First-principles data

| compound | space group | case | method | remark | result |
|---|---|---|---|---|---|
| GaInNSb | R3m | - | DFT-PBEsol | doubtful | resistivity ρ at 300 K 47.3 μΩ-cm |
| WRuN | P4/nmm | - | DFT-PBEsol | - | mean atomic volume 11.3 Å^3/atom |
| MgLi | P4/mmm | 1/1 SL | DFT-PBEsol | - | phonon contribution to the basal-plane electrical resistivity at room temperature 6.725 μΩ-cm; ρph(300 K) along c 6.690 μΩ-cm; electron-phonon coupling constant λ 0.311; electronic mean free path at room temperature 15.59 nm |
| Al2PSb | P-4m2 | +1.5% uniaxial strain along [001] | DFT-PBEsol | - | effective mass of electrons 0.26 m0 |
| RhPtRuAl3 | P4mm | - | DFT-PBE | - | mean atomic volume 13.9 Å^3/atom |
| face-centered cubic Pt | - | - | PBEsol+SOC | - | average DOS within approximately ±0.2 eV of the Fermi level 1.581 states/eV per atom; mean magnitude of the group velocity on the Fermi surface 4.060 10⁵ m/s |
| K2NiF4-type SnBa2O4 | - | P = 4.5 GPa | DFT-PBEsol | - | effective mass of electrons 0.39 m0 |
| CsO | Immm | biaxially strained by -1.2% in the (001) plane | DFT-PBEsol | - | computed lowest direct bandgap 1.825 eV |